Task: estimate the PET-OMAD-S (machine-learned potential) result for hexagonal Pd2Ge (#189).
Answer: ΔHf -0.59 eV per atom

Task: estimate the r2SCAN+SOC result for MoB2 (Pmmn).
Answer: ΔHf -0.35 eV per atom
When MoB2 (phase not stated) is measured, the formation enthalpy is -0.332 eV/atom (298 K).

Task: estimate the PBEsol result for SnInAg2Ba (#44).
Answer: ΔHf -0.34 eV per atom

Q: What does SevenNet-0 (machine-learned potential) give for RbLiZnO2 (I-4m2)?
A: The ΔHf is -1.53 eV per atom.

Task: estimate the HSE06 result for AlGaYAs3 (#20).
Answer: ΔHf -0.66 eV per atom

Q: What does SG4 give for W2TiTa (#10)?
A: The ΔHf is -0.03 eV per atom.

Q: What does SevenNet-l3i5 (machine-learned potential) give for SrAlInSnO6 (R3)?
A: The ΔHf is -2.18 eV per atom.

Q: What does LAK give for MgCu3B (P63/mmc) (remark: doubtful: it includes the strain energy of another functional's geometry)?
A: The ΔHf is 0.13 eV per atom.